DFT results

* L21 Pd2ZrIn, (211) facet: r²SCAN workfunction 3.93 eV
* orthorhombic NaGe2N3 in Cmc2_1: r²SCAN (remark: without LO-TO splitting) maximum zone-center phonon frequency (no LO-TO splitting) 923 cm^-1